First-principles data

B2 TiPd by r2SCAN -> D(E) averaged from about 0.2 eV below to about 0.2 eV above E_F 1.487 states/eV per atom, Fermi velocity averaged over the Fermi surface 3.623 10⁵ m/s
Sn3Ge3N8 [P-6] by SevenNet-l3i5 (machine-learned potential) -> atomic volume 14.9 Å^3/atom
Ge2Si [P3m1] by GFN1-xTB (tight binding) -> atomic volume 23.5 Å^3/atom
LiAu2CuSe2 [P-6m2] by PBE -> calculated band gap 0.00 eV
Mg3Cd2O5 [Immm], +2% biaxial strain in the (001) plane by PBEsol -> distance from cadmium to the furthest atom in its first coordination sphere 2.392 Å, out-of-plane strain normal to (001) -1.400 %
InGaAl2O6 [R3], +1.6% strain applied along the [0001] axis by PBE -> average transverse strain -0.309 %
Al4PSb3 [Pmm2] by PW91 -> calculated smallest direct gap 0.677 eV
HgTe [F-43m], -1.6% strain applied along the [110] axis by LDA -> strain energy per atom 1.077 meV/atom, tension-positive uniaxial stress -0.652 GPa
MoSi3C4 [P3m1] by PET-OMAD-S (machine-learned potential) -> softest optical mode frequency at q = 0 (negative if unstable) 57.21 cm^-1
Nb2C [P-3m1], -0.5% biaxial strain in the (0001) plane by MACE-MPA-0 (machine-learned potential) (remark: without LO-TO splitting) -> highest-frequency Γ mode without LO–TO splitting 557 cm^-1
LaH2F [P6/mmm], -2% strain applied along the [11-20] axis by r2SCAN -> static dielectric constant ε_0 13.3
ZrSi2O6 [C2] by HSE06@PBE -> calculated band gap 6.99 eV
Ta2VC2Si [I4mm] by PW91 -> D(E) averaged from about 0.2 eV below to about 0.2 eV above E_F 0.396 states/eV per atom
VO2 [I4/m], at 5 GPa by PBEsol (remark: doubtful: the average over energy may be far from the value at the Fermi level itself, and can even change the other way) -> D(E) averaged from about 0.4 eV below to about 0.4 eV above E_F 0.470 states/eV per atom, spin polarization near the Fermi level 82.27 %
Hg5Sn [R32] by r2SCAN (remark: doubtful: it relaxed to a cell whose proportions differ from the given one's by over 8%) -> atomic volume 26.0 Å^3/atom
CdZn5S3Se3 [Cm], -1.5% biaxial strain in the (100) plane by LDA -> atomic volume 20.6 Å^3/atom